First-principles data

| Formula | Space group | System | Functional | γ_surf [J/m2] |
|---|---|---|---|---|
| As2O4Sr | P21/c | (102) surface | DFT-r2SCAN | 0.16 |